Calculated properties

crystal	space group	case	functional	remark	result
monoclinic Mg4HgPbSe4Te2	No. 8	(010) plane strained biaxially by +3%, remaining dimensions unchanged	DFT-PBEsol	-	electron effective mass 0.22 electron masses
monoclinic RbNa2Tl3I6	No. 12	-	PET-OMAD-S (machine-learned potential)	-	shear modulus (Hill average) 6.35 GPa; Young's modulus (Hill average) 16.65 GPa; Poisson's ratio (Hill average) 0.311; longitudinal speed of sound in a polycrystal 2.092 km/s; transverse speed of sound in a polycrystal 1.096 km/s; elastic Debye temperature 107.2 K
tetragonal Cs2SnCl2At2	No. 139	external pressure of 2 GPa	HSE12	-	computed band gap 1.97 eV
tetragonal ordered TiCo2In0.5Al0.5	No. 123	-	DFT (LDA)	-	density of states within about 0.2 eV of the Fermi level 0.806 states/eV per atom; spin polarisation near the Fermi level 15.44 %; largest spin moment on one atom 0.326 μB
Mg5ZnS4Te2	P3m1	-	DFT-PBEsol	-	elastic constant C13 37.02 GPa; elastic constant C33 77.50 GPa; elastic constant C44 9.88 GPa; Poisson's ratio (Hill average) 0.373; longitudinal speed of sound in a polycrystal 4.662 km/s; transverse speed of sound in a polycrystal 2.098 km/s
tetragonal CaY2Pt3	No. 123	-	vdW-DF2	doubtful: it includes the strain energy of another functional's geometry	formation energy -1.33 eV per atom
triclinic PbSnTe2	No. 2	-	r2SCAN+rVV10	-	lattice constant a 8.127 Å; lattice constant b 8.130 Å; lattice constant c 9.061 Å; density 7.331 g/cm³; mean distance to the nearest neighbour 2.959 Å
orthorhombic C2Br3N	No. 36	external pressure of 3 GPa	HSE06+BSE	-	binding energy of the lowest direct exciton 1.194 eV; energy of the lowest bright exciton 3.054 eV; refractive index at 589 nm with excitons 2.014